Calculated properties

HfGeSn2O8 (space group I-4m2)
functional: r2SCAN meta-GGA
heat of formation: -1.92 eV atom⁻¹

YSc3InN5 (space group Imm2)
functional: MACE-MPA-0 (machine-learned potential)
heat of formation: -1.42 eV atom⁻¹

Tl3Zn (space group Imm2)
functional: DFT-LDA
remark: doubtful: it includes the strain energy of another functional's geometry
heat of formation: 0.16 eV atom⁻¹

ordered Ga0.5Al0.5As (space group Cm)
functional: GGA-PBEsol
heat of formation: -0.37 eV atom⁻¹

Bi6Te5SSe3, sheet
functional: GGA-PBE
heat of formation: -0.27 eV atom⁻¹

In2Ga4ScAlO12 (space group P1)
functional: GGA-PBEsol
heat of formation: -2.22 eV atom⁻¹

Fe2PtPd (space group Pmmm)
functional: GGA-PBEsol
heat of formation: -0.14 eV atom⁻¹

ZrTe2 (space group P-3m1), two-dimensional crystal, 1-layer
functional: MACE-MPA-0 (machine-learned potential)
remark: doubtful: it includes the strain energy of another functional's geometry
heat of formation: -0.89 eV atom⁻¹

CuGaBr4 (space group C2/m)
functional: vdW-DF-cx
heat of formation: -0.88 eV atom⁻¹

ordered Ti0.6Zr0.4N (space group C2/m)
functional: LAK
remark: doubtful: it includes the strain energy of another functional's geometry
heat of formation: -1.74 eV atom⁻¹

NbWMoS6 (space group Cm)
functional: DFT-LDA
remark: doubtful: it includes the strain energy of another functional's geometry
heat of formation: -1.10 eV atom⁻¹

CsNaPdI2Br4 (space group I-4m2)
functional: DFT-LDA
heat of formation: -1.15 eV atom⁻¹

In2ScAlO6 (space group R3)
functional: r2SCAN meta-GGA
heat of formation: -2.66 eV atom⁻¹

In3NAsSb (space group P3m1)
functional: r2SCAN meta-GGA
remark: doubtful: it includes the strain energy of another functional's geometry
heat of formation: 0.04 eV atom⁻¹

BaS2 (space group C2/c)
functional: PBE+D4
remark: doubtful: it includes the strain energy of another functional's geometry
heat of formation: -1.57 eV atom⁻¹

NaAgClBr (space group R3m)
functional: GGA-PBE
heat of formation: -1.08 eV atom⁻¹